First-principles data

compound	space group	theory	magnetic moment per atom [μB per atom]
cubic ScVRu2	Fm-3m	DFT-r2SCAN	0.00
monoclinic Sr2CdGe3(PO4)6	Cm	r²SCANh	0.00
Cd3ZnTe2Se2	Pmn21	r²SCAN+rVV10	0.00
rhombohedral TlCu3O2	R-3m	r²SCAN+U+rVV10	0.00